DFT results

We ran harmonic transition-state theory on RPBE//rev-vdW-DF2 on *CH2NH2 → *CHNH2 + *H on t-MoSi2(112) (tetragonal phase, Si-terminated) and found that its log10 kf(200 °C) in s⁻¹ is -3.8, its log10 kf(300 °C) in s⁻¹ is -0.9 and its log10 kf(400 °C) in s⁻¹ is 1.1.
When near-interface oxygen vacancy in a-Al2O3/a-InGa3Zn2O8 (0.7 Å into the amorphous Al2O3 from interface 1, total charge 0, reaction: the O vacancy + H2 → 2 H on its cations) is calculated with HISS + transition-state theory with a kT/h prefactor (remark: one path at one site in one model; the reactants have a lower arrangement; not checked against measurements), the log10 of the ZPE-corrected forward rate constant in s⁻¹ at 125 °C is 8.5 and the log10 of the ZPE-corrected forward rate constant in s⁻¹ at 400 °C is 10.5.
When the reaction BuSH → SBu* + H* (by S-H scission, opening one of the surface's Si-O bonds; BuSH = butanethiol) on α-cristobalite SiO2(101) at a coverage of 4.9 Cl nm⁻² (simulation cell cross-section 1.63 nm²) is calculated with r2SCAN+rVV10, the dTS(H–O) of the bond formed in the reaction is 1.03 Å, the dTS(S–Si) of the bond formed in the reaction is 2.26 Å, the dTS(S–H) of the bond cleaved in the reaction is 1.91 Å, the dTS(O–Si) of the bond cleaved in the reaction is 2.04 Å and the lower bound on the imaginary frequency of the transition state is 52 cm^-1.
When the gas-phase dissociative ionization e⁻ + GaH2(NMe2) → GaH(NMe2)⁺ + H + 2 e⁻ is calculated with CCSD(T)//ωB97X-D3(BJ) (remark: not checked against measurements), the Eth (thermochemical, 0 K) is 10.08 eV.
When the reaction HfCl4 → HfCl4* (between the inhibitors) at a full inhibitor layer of (dimethylamino)trimethylsilane (bound by SiMe3(NMe2) → SiC5H14N* + ½ H2; 2.0 per nm²) on bare Mo(110) (1.54 nm² cell) is calculated with rev-vdW-DF2//r2SCAN+rVV10 (remark: not checked against measurements; the inhibitors move aside, over an unknown barrier; the top may be a constrained point on the way into the layer), the energy of the transition state with respect to the separated reactants is -0.11 eV and the Ea from the adsorbed state is 0.26 eV.
When a Si atom (in SiH; bonded to H, and to 4 Ni and Si of the surface) of reacted SiH2 (split into SiH (on Ni and Si) and H (on Ni)) on bare NiSi(010), in the setting Pnma, whose b is the shortest axis (coverage 0.89 per nm²) is calculated with PBEsol ΔSCF on r2SCAN+rVV10 geometries (remark: not checked against measurements; the thin slab distorts; the surface is metastable, as it has a lower form; other products may be lower), the Si 2p3/2 binding energy shift relative to Si bonded to 2 H in gas-phase SiH2, with the work function of the adsorbate-free surface added is -3.81 eV.
When a Ga atom (bonded to 4 O; 3.57 Å from the defect) at an O vacancy holding one H (charge +1; as H on metal; the missing O was bonded to 1 Ga and 2 Zn; nearest metals Ga at 1.6 Å, Zn at 2.0 Å, Zn at 2.1 Å, Zn at 3.4 Å and Ga at 3.6 Å) in a-InGaZnO4 at a low density of 5.24 g/cm³ is calculated with LAK on r2SCAN geometries (remark: such values missed their lab check; a learned potential made the glass; the sign means little, as η is near 1), the ⁷¹Ga quadrupole coupling constant (C_Q) is 22.1 MHz.
When the gas-phase dissociation ZrH3⁻ → ZrH2⁻ + H is calculated with ωB97M-V//ωB97X-D3(BJ) (remark: not checked against measurements; a ground state's spin is unsure), the energy change on dissociation at 0 K is 3.14 eV.
We ran r2SCAN+rVV10 on Zr-substituted Pbca HfO2 (antipolar orthorhombic), Zr/(all cations) = 75% (relaxed lattice parameters and positions (zero stress), one Zr24Hf8O64 SQS, no configurational averaging) (remark: not checked against measurements) and found that its ΔE relative to the polar Pca2_1 phase is -15.3 meV per formula unit.
When the breaking of the silicon-silicon bond in SiH(SiH3)(OH)-SiH3 (a molecular model of silicon) by the OH⁻ ion in water (3 additional explicit water molecules, 1 M etchant, associative mechanism) is calculated with ωB97M-V/SMD//B3LYP-D4 (remark: this method missed its lab check; the change with temperature is unreliable), the ΔG‡ at 80 °C (maximum rise in G from the reactants or any prior minimum) is 51.0 kJ mol⁻¹ and the log10(k_Eyring/s⁻¹) per bond at 80 °C with 1 mol/L etchant is 5.3.
When the gas-phase ion-pair formation e⁻ + RhCp(OH2) → Rh(OH2)⁺ + Cp⁻ + e⁻ is calculated with B2GP-PLYP-D3(BJ)//ωB97X-D3(BJ) (remark: not checked against measurements; a structure keeps a stray imaginary mode), the Eth (thermochemical, 0 K) is 7.88 eV.
We ran ωB97M-V/SMD//B3LYP-D4 on the aqueous cleavage of the Si-Ge bond of Si(GeH3)(OH)2-GeH3 (a cluster model of SiGe) by HF with HCl (3 further explicit waters, etchant at 1 mol/L, its parts already together, associative path) (remark: this method missed its lab check; ωB97M-V's barriers for Ge and SiGe are far above those from measured etch rates) and found that its gas-phase electronic contribution to ΔG‡ at 25 °C is 18.5 kJ mol⁻¹, its solvation contribution to the Gibbs free energy of activation (implicit solvent, 25 °C) is -27.2 kJ mol⁻¹, its zero-point energy contribution to the Gibbs free energy of activation at 25 °C is 19.1 kJ mol⁻¹, its thermal enthalpy contribution to ΔG‡ at 25 °C is -1.9 kJ mol⁻¹ and its entropic contribution (−TΔS‡) to the Gibbs free energy of activation at 25 °C is 58.4 kJ mol⁻¹.